DFT results

## Mg13Ag2 [P-1]
r²SCAN results
near-Fermi-level density of states (DOS, window half-width ≈ 0.4 eV): 0.320 states/eV per atom